When S_P (site 2 of 2) in rhombohedral In6NP4As (No. 146) (1 of 8 replaced) is calculated with DFT-r2SCAN, the a-axis lattice constant is 7.116 Å, the lattice constant c is 20.02 Å, the average distance from the dopant site to its 4 nearest neighbors is 2.652 Å and the atomic volume change ΔΩ/Ω0 is 1.229 %.

We ran DFT-PBEsol on neutral Si_Pd (site 1 of 3) in tetragonal Sr2MgPd4Si3 (No. 115) (40-atom supercell, elemental reference states) and found that its ΔEf is 0.76 eV.

When the orthorhombic Al3PAsSb(110) surface (No. 20) (11.0 Å thick film) is calculated with DFT-PBEsol, the ionization energy is 4.74 eV.

When RuCo3Ni3 (I4mm) is calculated with DFT-r2SCAN, the volume per atom is 11.1 Å^3/atom.

We ran PET-OMat-S+D3(BJ) (machine-learned potential) on Al_Ge (site 1 of 2) in tetragonal YGe2NbO8 (No. 119) (1 of 8 replaced) and found that its substitutional energy is -2.20 eV.

When a neutral B interstitial in Ti2MnPd9 (P4/mmm) (48-atom cell, from the pure elements) is calculated with DFT-r2SCAN (remark: doubtful: it includes the strain energy of another functional's geometry), the ΔEf is 0.07 eV.

We ran r2SCAN+D3(BJ)-ATM on the tetragonal AgSnBi(100) surface (No. 107) (8.4 Å thick film) and found that its near-Fermi-level density of states (DOS, window half-width ≈ 0.2 eV) is 0.453 states/eV per atom.

When neutral Kr_i in cubic FrSrF3 (No. 221) (35-atom supercell, elemental reference states) is calculated with r2SCAN+rVV10, the ΔEf is 1.90 eV.

We ran MACE-MPA-0 (machine-learned potential) on Pb_Ge in trigonal Mg3Sc3CuGe2 (No. 157) (1 of 6 replaced) and found that its substitutional energy is 1.11 eV.

We ran r2SCAN+D3(BJ) on triclinic HfZr3Ti2S4Se8 (No. 1) and found that its formation energy from the elements is -1.57 eV per atom.

When the (100) surface of RbCuFCl2 (I4/mcm) (10.9 Å film) is calculated with DFT-PBEsol, the WF is 6.26 eV.

We ran PBEsol+DMFT on Cu_Cr in hexagonal Ta2MoCrN4 (No. 187) (1 of 4 replaced) and found that its largest long-lived d-shell local moment in the paramagnetic state is 2.664 Bohr magnetons and its largest instantaneous d-shell magnetic moment is 3.070 Bohr magnetons.

We ran MGGAC on CsNaHgTe2 (I-4m2) and found that its electron band mass is 0.22 m0.

We ran AM05 on Cd substituting for Na (7-fold site) in Na2PdS2 (Cmc21) (1 in 12) (remark: doubtful: it includes the strain energy of another functional's geometry) and found that its substitutional energy is 1.62 eV.

We ran DFT-PBEsol on neutral v_Nb in rhombohedral Hf2NbMo3 (No. 166) (24-atom simulation cell) and found that its near-Fermi-level density of states (DOS, window half-width ≈ 0.4 eV) is 0.858 states/eV per atom.

When neutral Mg_Rh (site 2 of 4) in monoclinic Mg3LaRh8 (No. 8) (36-atom supercell, elemental reference states) is calculated with DFT-PBEsol, the ΔEf is -0.25 eV.